Calculated properties

Y₂Sc₂CAs₂ [I4/mmm]; LDA; calculated band gap 0.0 eV
VW₂CN₂ [C2], at 5 GPa; LDA; average DOS within approximately ±0.2 eV of the Fermi level 0.346 states/eV per atom
Ca3AlGa2Si2NbO14 [C2], +0.5% uniaxial strain along [100]; r2SCAN; static ε_r 20
MgHg₄STe₄ [I-4m2], at 4.5 GPa; HSE06; average volume per atom 30 Å³/atom
CsRbNa₂BrCl₃ [Cm]; PET-MAD-S 1.6 (machine-learned potential); lowest zone-center optical phonon frequency (negative if imaginary) 48.45 1/cm
ScTiN₂ [R-3m]; vdW-DF-cx; average DOS within approximately ±0.2 eV of the Fermi level 0.326 states/eV per atom; Fermi velocity averaged over the Fermi surface 5.761 10⁵ m/s
Al₃GaP₂Sb₂ [C2]; HSE06; formation energy from the elements -0.4 eV atom⁻¹
InPO₄ [I4₁/amd]; HSE12s; calculated band gap 5.5 eV [experiment: InPO4 (Cmcm): band gap 3.8 eV]
HfCdGa₂ [P4/mmm]; optB88-vdW (remark: without LO-TO splitting); highest optical phonon frequency at Γ 196 1/cm
Nb₂C [P-3m1]; PBEsol (remark: doubtful); Fermi velocity averaged over the Fermi surface 2.759 10⁵ m/s
PdAg [P-6m2]; RPA@r2SCAN; formation energy from the elements -0.1 eV atom⁻¹
Sc₂RuMg₂ [I4/mmm]; HSE06; formation energy from the elements -0.4 eV atom⁻¹
Sr₂RhGa [R3m]; PBEsol; (ρλ)_ab 17.57 10⁻¹⁶ Ω m²; c-axis resistivity–mean free path product 19.46 10⁻¹⁶ Ω m²; Voigt-Reuss-Hill Poisson ratio ν_VRH 0.360; aggregate compressional wave velocity V_P 2.914 km s⁻¹; polycrystalline transverse sound velocity 1.364 km s⁻¹; Debye temperature from elastic wave velocities 144.4 K
Pt₄In₇Sn [P-43m]; r2SCAN; formation energy from the elements -0.6 eV atom⁻¹
Mg₃Ni₂Cu [Cmmm]; HSE06; lowest zone-center optical phonon frequency (negative if imaginary) 46.52 1/cm
Mg₃ZnS₂Se₂ [C2]; SG4; ε_∞ (isotropic average) 4.945; n_∞ (orientational average) 2.224
MoZnInF₆ [P312]; mBEEF; formation energy from the elements -2.3 eV atom⁻¹
CaCd₃F₄Cl₄ [Pm]; r2SCAN+D3(BJ); m_e* 0.46 m0
Rb2CrF4 [I4/mmm]; r2SCAN; lowest zone-center optical phonon frequency (negative if imaginary) 73.11 1/cm
Ta2Ti3Ir [R-3m]; SevenNet-0 (machine-learned potential); C44 42.13 GPa; Voigt-Reuss-Hill Poisson ratio ν_VRH 0.409; aggregate compressional wave velocity V_P 4.253 km s⁻¹; polycrystalline transverse sound velocity 1.671 km s⁻¹; Debye temperature from elastic wave velocities 218.7 K
Be8SeO7 [P3m1]; r2SCAN+D3(BJ) (remark: doubtful: it includes the strain energy of another functional's geometry); BeO–BeSe mixing energy (P63mc endmembers as reference) 260.2 meV atom⁻¹
InAl₃N₂As₂ [P3m1]; PBEsol; average volume per atom 17 Å³/atom
CdHgZn₂Te₄ [Cm], +2% uniaxial strain along [100]; PET-OMat-S (machine-learned potential) (remark: without LO-TO splitting); highest optical phonon frequency at Γ 160 1/cm
Ta2V3CN4 [P3m1]; HSE06; average DOS within approximately ±0.2 eV of the Fermi level 0.245 states/eV per atom